1. pristine monoclinic HfO2(001), surface Hf atom (bonded to 6 O; 0.9 Å below the adsorbate-free surface's top heavy atom) beside reacted Si2H6 (split into H5Si2 (on Hf and O) and H (on Hf)), adsorbed at an areal density of 0.95/nm²: PBEsol ΔSCF on r²SCAN+rVV10 geometries (remark: its lab check passed, but had no case like this; the surface is metastable, as it has a lower form; its calibration, in a metal, may not carry over; other products may be lower; less sure for a transition metal in a compound) Hf 4f7/2 core-level binding energy (CLBE, from the surface's pre-adsorption vacuum level, aligned to one measured peak) 21.73 eV